DFT results

When the (1 1 0) facet of lanthanum magnesium carbide (La6Mg23C) (Fm-3m) (top layer a half layer of Mg, then 2 La and, on the other side, top layer a half layer of Mg, then La2Mg11C) is calculated with r2SCAN, the γ_avg is 0.89 J/m^2 and the mean tensile surface stress averaged over in-plane directions is 0.5 N/m.

When Nb2GeSiSb2(1 0 0) (P-4m2) (top layer NbGeSb, then NbSiSb and, on the other side, top layer NbSiSb, then NbGeSb) is calculated with r2SCAN, the γ_avg is 1.60 J/m^2 and the mean tensile surface stress averaged over in-plane directions is 1.0 N/m.

We ran r²SCAN+rVV10 on BeSiSb2(1 0 1) (I-42d) (top layer Sb, then Be and, on the other side, top layer Be, then Sb) and found that its γ_avg is 1.09 J/m^2 and its mean tensile surface stress averaged over in-plane directions is 1.2 N/m.

When the (001) surface of Sc11Si10 (I4/mmm) (ending in half a plane of Sc over Si and, on the other side, ending in half a plane of Sc over Sc4Si8) is calculated with r2SCAN, the γ_avg is 1.51 J/m^2 and the mean tensile surface stress averaged over in-plane directions is 1.0 N/m.

We ran r²SCAN+rVV10 on the (100) surface of La6Ir2TeSe3 (C2/m) (ending in La over TeSe and, on the other side, ending in Se over Ir) and found that its γ_avg is 0.69 J/m^2 and its mean tensile surface stress averaged over in-plane directions is 1.1 N/m.

We ran r2SCAN on Sc2TeSe(01-15) (R3m) (top layer Sc, then ScSe and, on the other side, top layer Te, then ScSe) and found that its γ_avg is 0.61 J/m^2 and its mean tensile surface stress averaged over in-plane directions is 1.7 N/m.

We ran r2SCAN on the (1 0 1) facet of Sc-Cu-Au compound ScCuAu (I4mm) (top layer Cu, then Au and, on the other side, top layer Sc, then Au) and found that its γ_avg is 1.73 J/m^2 and its mean tensile surface stress averaged over in-plane directions is 1.3 N/m.

When 15R-zinc sulphide(01-12) (top layer a half layer of S, then Zn, S and Zn and, on the other side, top layer a half layer of S, then Zn, S, Zn and S) is calculated with r2SCAN, the γ_avg is 0.72 J/m^2, the energy of occupied surface states above the valence band maximum is 0.70 eV, the bulk CBM minus lowest unoccupied surface-state energy is 0.18 eV and the mean tensile surface stress averaged over in-plane directions is 0.0 N/m.

When the (1 0 1) facet of Mg-Ru-Sn compound MgRuSn4 (I4/mcm) (top layer Sn, then Ru and, on the other side, top layer Sn, then Mg) is calculated with r2SCAN, the γ_avg is 0.98 J/m^2 and the mean tensile surface stress averaged over in-plane directions is 1.0 N/m.

We ran r2SCAN on the (1 1 0) facet of potassium zinc hydride (K3ZnH5) (I4/mcm) (top layer K2H2, then K and, on the other side, top layer K, then 2 H) and found that its γ_avg is 0.32 J/m^2, its energy of occupied surface states above the valence band maximum is 0.25 eV and its mean tensile surface stress averaged over in-plane directions is 0.1 N/m.

When CuInSiTe4(1 1 0) (I-4) (top layer CuInTe2, then Te and, on the other side, top layer Te, then Si) is calculated with r²SCAN+rVV10, the γ_avg is 0.51 J/m^2, the bulk CBM minus lowest unoccupied surface-state energy is 0.77 eV and the mean tensile surface stress averaged over in-plane directions is 0.5 N/m.

When the (10-11) facet of Mg-Pd-Au compound Mg4Pd3Au (R-3m) (top layer Au, then Mg and, on the other side, top layer Mg, then Pd, Mg, Pd, Mg and Pd) is calculated with r2SCAN, the γ_avg is 1.36 J/m^2 and the mean tensile surface stress averaged over in-plane directions is 1.1 N/m.